PdPtCu2 (P4/mmm) was studied in WC (remark: doubtful: the average over energy may be far from the value at the Fermi level itself, and can even change the other way), where its electronic density of states near the Fermi level (within about 0.4 eV) equals 1.156 states/eV per atom.
Within HSE06, Sc₃PdAl₃Si₂ (scandium palladium aluminum silicide) (No. 157) is found to have an electronic density of states near the Fermi level (within about 0.4 eV) of 0.330 states/eV per atom.